Crystal & Space group & Case & Functional & Result \\
\hline
IrPtNiO₆ & P3̄1c & calculated at 600 K & r2SCAN+U & phonon thermal conductivity (κ_ph) 6.4 W m⁻¹ K⁻¹; isotopically pure κ_ph 6.4 W m⁻¹ K⁻¹; lattice thermal conductivity at a crystallite size of 100 nm 5.0 W m⁻¹ K⁻¹; lattice thermal diffusivity (D_lat) 1.8 mm²/s; isochoric heat capacity Cv 3.53 MJ/(m³ K); anharmonic linewidth/frequency (heat-capacity-weighted, %) 2.0 \\
Cd2BeO3 & Cmc21 & - & DFT-r2SCAN & maximum longitudinal piezoelectric modulus e 2.02 C/m²; max. longitudinal piezo coefficient d 25.0 pC/N; max. piezo charge constant d (shear mode) 32.1 pC/N; hydrostatic piezoelectric strain coefficient (magnitude) 2.7 pC/N; largest longitudinal piezoelectric voltage constant 129 mV m/N; highest electromechanical coupling constant K² (thickness mode) 15.3 % \\